Calculated properties

CrSeBr in P3m1, No. 156, neutral Se vacancy defect (Vac$_\text{Se}$), 27-atom supercell by r²SCAN+rVV10 → mean outward shift of the defect site's first shell of neighbours 0.124 Å, largest shift of a host atom 0.124 Å
B$_4$PAsSb$_2$ in I$\bar{4}$2m, No. 121, neutral antisite Sb on the As sublattice (Sb$_\text{As}$), 32-atom supercell by r2SCAN → mean outward shift of the defect site's first shell of neighbours 0.113 Å, largest shift of a host atom 0.114 Å
Pt5Cu3 in P1, neutral Pt vacancy (site 4 of 5), 24-atom cell by r2SCAN → mean outward shift of the defect site's first shell of neighbours -0.046 Å, largest shift of a host atom 0.072 Å
Ti2Ni9Zn in P4/mmm, neutral Ni vacancy (site 2 of 4), 48-atom cell by r2SCAN → mean outward shift of the defect site's first shell of neighbours -0.020 Å, largest shift of a host atom 0.068 Å